Task: estimate the PBEsol+SOC result for C₁₀H₁₂Br₂CuN₄O₂ (No. 2) (at 4 GPa).
Answer: calculated energy gap 0.18 eV

Q: What does MVS give for V₃Re₄Si (No. 47)?
A: The calculated energy gap is 0.00 eV.